* Tb<sub>3</sub>HfS<sub>6</sub> (#11): r2SCAN+rVV10 (remark: 4f moments left out; the magnetic order is undecided) largest local moment 0.14 Bohr magnetons, magnetization 0.02 T, Fermi-level spin polarization magnitude 37 %, energy change from FM to the most stable non-FM ordering 3 meV per magnetic atom
* NaGdTi₂O₆ (Cmc2₁): DFT-r2SCAN largest local moment 6.87 Bohr magnetons, magnetization 0.00 T, energy change from FM to the most stable non-FM ordering -1 meV per magnetic atom
* In3MoF6 (Fm-3m): r2SCAN+U largest local moment 1.74 Bohr magnetons, magnetization 0.00 T, energy change from FM to the most stable non-FM ordering -1 meV per magnetic atom
* ZnCoS<sub>2</sub> (#115): r2SCAN+rVV10 largest local moment 2.22 Bohr magnetons, magnetization 0.00 T, energy change from FM to the most stable non-FM ordering -172 meV per magnetic atom
* FeAl<sub>2</sub>(PO<sub>4</sub>)<sub>3</sub> (#161): r2SCAN+U largest local moment 3.93 Bohr magnetons, magnetization 0.00 T, energy change from FM to the most stable non-FM ordering -19.3 meV per magnetic atom
* Fe<sub>8</sub>Co<sub>7</sub>Pd (#221): DFT-r2SCAN largest local moment 3.12 Bohr magnetons, magnetization 2.33 T, Fermi-level spin polarization magnitude 51 %, energy change from FM to the most stable non-FM ordering 304 meV per magnetic atom
* Ru<sub>2</sub>GeTe (#26): r2SCAN+rVV10 largest local moment 0.31 Bohr magnetons, magnetization 0.01 T, Fermi-level spin polarization magnitude 58 %
* VMnCo<sub>4</sub>Ge<sub>2</sub> (#166): DFT-r2SCAN largest local moment 3.38 Bohr magnetons, magnetization 1.00 T, Fermi-level spin polarization magnitude 100 %, energy change from FM to the most stable non-FM ordering 42 meV per magnetic atom